Computed values

| Formula | Functional | ΔBE(Si 2p, right atom) [eV] |
|---|---|---|
| surface with Cl–Si(O)–Si–Br dimers | r2SCAN ΔSCF with a full core hole | 0.68 |
| HS–Si(O)–Si–F surface dimer at +2% strain | VASP (PBE, half hole) | 0.92 |
| F–Si–Si–Br surface dimer under +1% strain | VASP (PBE, half hole) | 0.61 |
| Si–CH2–Si dimer capped with Cl (left) and Br (right) at +1 percent applied strain | VASP (PBE, half hole) | 0.51 |
| H–Si–S–Si–SH dimers at +1% strain | r2SCAN ΔSCF with a full core hole | 1.18 |
| NC–Si(O)(O)–S–Si–H surface dimer under +0.5% strain | r2SCAN ΔSCF with a full core hole | 0.74 |